Q: What does r2SCAN give for Li4Ge9O20 (No. 5) (remark: has imaginary modes)?
A: The maximum imaginary frequency in the phonon spectrum (given as negative) is -104 1/cm, the phonon cutoff frequency is 943 1/cm and the highest long-wavelength LO phonon frequency ωLO is 943 1/cm.